First-principles data

tetragonal Na3LiCl3Br (space group P4/mmm); LDA (VWN) (remark: doubtful: it includes the strain energy of another functional's geometry); mixing energy relative to Li4Cl3Br and Na4Cl3Br in the Pm-3m structure: 20.57 meV per atom